Computed values

formula & space group & case & method & remark & result \\
\hline
MoZr$_5$N$_5$ & C2/m, #12 & - & PET-OMAD-S (machine-learned potential) & - & G$_{VRH}$ 94.39 GPa; Hill Young's modulus E$_H$ 247.0 GPa; ν (Hill average) 0.308; polycrystalline longitudinal elastic wave velocity v$_l$ 6.722 km/s; polycrystalline transverse sound velocity 3.538 km/s; Θ$_D$ (elastic) 508.1 K \\
Ir$_2$AgCuAl$_2$ & P4mm, #99 & - & PET-OMat-S (machine-learned potential) & - & G$_{VRH}$ 56.65 GPa; Hill Young's modulus E$_H$ 151.3 GPa; c$_{11}$ 236.0 GPa; c$_{12}$ 117.4 GPa; c$_{13}$ 135.1 GPa; c$_{33}$ 157.7 GPa \\
Ga4As3Sb & P-4m2 & on the lattice of In4As3Sb & PET-OMAD-S (machine-learned potential) & - & G$_{VRH}$ 25.93 GPa; Hill Young's modulus E$_H$ 52.63 GPa; c$_{11}$ 53.65 GPa; c$_{12}$ -3.46 GPa; c$_{13}$ 3.78 GPa; c$_{33}$ 47.11 GPa \\
WFeRu$_6$ & P4/mmm, #123 & - & MACE-MPA-0 (machine-learned potential) & not the ground state & G$_{VRH}$ 149.7 GPa; Hill Young's modulus E$_H$ 382.2 GPa; largest normal-mode wavenumber at the simulation cell's Brillouin-zone center 180.8 cm^-1; ν (Hill average) 0.276; polycrystalline longitudinal elastic wave velocity v$_l$ 6.233 km/s; polycrystalline transverse sound velocity 3.465 km/s \\